DFT results

compound  space group  method  result
KPd3IrTe5  R3m, no. 160  r2SCAN+rVV10  hyperbolic bandwidth 0.00 eV; C*ab 17; L* 80; a* value 1; colour coordinate b* 17; minimum ħω_p over polarizations 1.02 eV
Li6HgBi  P4/mmm  r2SCAN+rVV10  hyperbolic bandwidth 0.00 eV; C*ab 18; L* 62; a* value -7; colour coordinate b* -17; minimum ħω_p over polarizations 4.55 eV
YPtSi  Pnma, no. 62  r2SCAN+rVV10  hyperbolic bandwidth 0.00 eV; C*ab 4; L* 72; a* value 1; colour coordinate b* 4; minimum ħω_p over polarizations 3.49 eV
AcAlI  P-3m1, no. 164  r2SCAN  hyperbolic bandwidth 0.36 eV; C*ab 7; L* 65; a* value -6; colour coordinate b* 4; minimum ħω_p over polarizations 0.61 eV
Hf2BTe  P63/mmc  r2SCAN  hyperbolic bandwidth 0.00 eV; C*ab 11; L* 68; a* value 9; colour coordinate b* 6; minimum ħω_p over polarizations 3.38 eV
Li3Pt2Bi2  Pmn21, no. 31  r2SCAN+rVV10  hyperbolic bandwidth 0.00 eV; C*ab 33; L* 75; a* value 13; colour coordinate b* 30; minimum ħω_p over polarizations 4.31 eV
Li2PtCd  F-43m, no. 216  r2SCAN  hyperbolic bandwidth 0.00 eV; C*ab 9; L* 85; a* value 5; colour coordinate b* 8; minimum ħω_p over polarizations 6.16 eV
AuCu3-type YSn3  -  r2SCAN  hyperbolic bandwidth 0.00 eV; L* 88; minimum ħω_p over polarizations 7.66 eV; plasmonic figure of merit −ε′/ε″ at 633 nm 0.73; reflectance (633 nm) 73 %